Simulation summary

HSE06 gives Bi$_2$LaPd in No. 12 a near-Fermi-level density of states (DOS, window half-width ≈ 0.4 eV) of 0.441 states/eV per atom.